Calculated properties

HSE06 run on baddeleyite-type hafnium(IV) oxide, C at the O position neighboring In at the Hf position (C_O–In_Hf), charge 0, spin 1/2, on the O site with 3 Hf at a mean 2.08 Å, about C1 symmetry, nucleus: Hf with 7 O at 2.04 to 2.26 Å, 3.02 Å from the atom with the most spin (remark: the isotropic part lacks core polarization) finished: ¹⁷⁷Hf principal hyperfine coupling constant (smallest in magnitude) = 26.8 MHz, ¹⁷⁷Hf A-tensor eigenvalue of intermediate magnitude = 27.2 MHz, principal component of A(¹⁷⁷Hf) with the largest absolute value = 32.8 MHz
r2SCAN run on H-occupied O vacancy in amorphous In-Mg oxide with In:Mg = 5:1, site mean (remark: a learned potential made the glass; not checked against measurements; in r2SCAN it would probably ionise first at some sites) finished: lowest Em for one H jump from metal to metal, charge +1 = 1.23 eV
LAK on r2SCAN geometries run on In-Ga-Zn oxide (amorphous, 1:1:4 metal atomic ratio), O atom (bonded to 1 Ga and 3 Zn; 3.11 Å from the defect) at an O vacancy (charge 0; the missing O was bonded to 2 Ga and 2 Zn; nearest metals Ga at 1.5 Å, Ga at 1.6 Å, Zn at 2.5 Å, Zn at 2.8 Å and Zn at 3.3 Å) (remark: such values missed their lab check; a learned potential made the glass; includes a lasting rearrangement of the glass) finished: NQCC C_Q for ¹⁷O = -2.08 MHz
r2SCAN molecular dynamics run on initially bare β-Si3N4(10-10), then modified (added HF: 6.8 per nm²), recoil ejection of SiF2 from the surface, kick along the outward normal to the group SiF2 as a whole, which has 2 Si-N bonds to the surface and whose Si lies 2.26 Å below the highest atom, 1.32 nm² cell at 0 K, one trajectory after a recoil of 13.9 eV finished: perpendicular kinetic energy E⊥ of SiF₂ at 8.44 fs = 11.66 eV, perpendicular kinetic energy E⊥ of SiF₂ at 17.39 fs = 8.00 eV, perpendicular kinetic energy E⊥ of SiF₂ at 30.89 fs = 3.71 eV, perpendicular kinetic energy E⊥ of SiF₂ at 50.39 fs = 1.15 eV, perpendicular kinetic energy E⊥ of SiF₂ at 80.39 fs = 0.85 eV, perpendicular kinetic energy E⊥ of SiF₂ at 113.39 fs = 0.84 eV
PBEsol on r2SCAN+rVV10 geometries run on a free-standing (101) film of 8 cation layers cut from polar orthorhombic (Pca21) Hf0.5Zr0.5O2, polar axis c, Hf and Zr in alternate planes, with 2 × (O replaced by 2 F) on each face per 37 Å² cell (remark: not checked against measurements; it may have no barrier to the lower form; only metastable) finished: ΔE_vac (P+ surface minus P− surface) = -0.93 eV
r2SCAN ΔSCF on r2SCAN+rVV10 geometries run on clean CoSi₂(111) with the surface stacking sequence Si/Co/Si, surface Si atom (bonded to 3 Co and 2 Si, and to I and Hf of the adsorbate; level with the adsorbate-free surface's top heavy atom; one of 2 alike) beside reacted HfI4 (split into HfI3 (on Co and Si) and I (on Co and Si)), at a coverage of 0.91/nm² (remark: its lab check passed, but had no case like this; other products may be lower) finished: Si 2p3/2 BE (vs. EF, one-point calibration to experiment) = 99.25 eV, Si 2p3/2 relative binding energy (substrate line set to zero) = -0.14 eV, initial-state contribution to the Si 2p3/2 core-level shift relative to the substrate peak = -0.05 eV, final-state (screening) contribution to the Si 2p3/2 binding energy shift from the substrate line = -0.09 eV
r2SCAN with half a core hole run on low-density amorphous InGaZnO₄ (4.75 g/cm³), O atom (neighbours Ga at 1.90 Å (which has 5 O), Zn at 1.92 Å (4 O), In at 2.12 Å (5 O)), quenched structure 5, no defects, broadening of 1 eV, energy axis shifted so the ZnO peak matches experiment (remark: not checked against measurements; a learned potential made the glass) finished: X-ray absorption cross-section σ at O K-edge peak 1 of 4 = 1.21 Mb, cross section at the 2nd of 4 maxima in the O K-edge NEXAFS = 0.97 Mb, O K-edge NEXAFS cross section at the 3rd of 4 maxima = 0.73 Mb, O K-edge XAS intensity at the top of peak 4 of 4 (as a cross section) = 0.54 Mb
DD-PBE0 on HSE06 geometries run on sapphire (aluminum(III) oxide), Ca at the Al position neighboring Zr at the Al position (Ca_Al–Zr_Al), charge +2, spin 1, about C1 symmetry, nucleus: Zr with 6 O at 2.00 to 2.10 Å, part of the defect, 5.35 Å from the atom with the most spin (remark: the isotropic part is numerically unsure by about 3 MHz; the isotropic part lacks core polarization) finished: a_iso(⁹¹Zr) = 0.05 MHz